DFT results

Task: estimate the ωB97X-D3(BJ) result for gaseous Zr(OMe)4(SMe2)⁺ (doublet, cation of: (dimethyl sulfide)tetramethoxozirconium).
Answer: shortest centre–ligand Zr–O bond distance 1.906 Å, largest Zr–O separation between centre and ligand 2.048 Å, Zr–S interatomic distance 3.830 Å, minimum bond angle θ(O–Zr–O) 103 degrees, maximum O–Zr–O valence angle 115 degrees and minimum bond angle θ(O–Zr–S) 31 degrees